Crystal & Symmetry & System & Theory & Electron affinity [eV] \\
\hline
Ge2N2O & Cmc21 & (010) surface, 5.8 Å film & PBEsol & 4.9 \\